Compound & Case & Theory & Remark & Result \\
\hline
ZnTe:In (F-43m, N_In = 5.6×10²⁰ cm⁻³, 3.12% of Zn sites) & periodic array of neutral dopants, at the undoped r2SCAN+rVV10 lattice, site symmetry -43m & r²SCAN & not checked against measurements & mean nearest-neighbor distance of In 2.895 Å; displacement of In from the lattice site 0.00 Å; magnetic moment per dopant 0.91 μB; mean nearest-neighbor distance of the replaced atom in the undoped host 2.633 Å \\
In:CdSe in the wurtzite (P6₃mc) structure at [In] = 2.4×10²⁰ cm⁻³, i.e. 1.39% of the Cd sites & periodic array of neutral dopants, at the undoped r2SCAN+rVV10 lattice, site symmetry 3m & r²SCAN & not checked against measurements & mean nearest-neighbor distance of In 2.616 Å; shortest nearest-neighbor distance of In 2.615 Å; longest nearest-neighbor distance of In 2.619 Å; displacement of In from the lattice site 0.00 Å; mean nearest-neighbor distance of the replaced atom in the undoped host 2.642 Å \\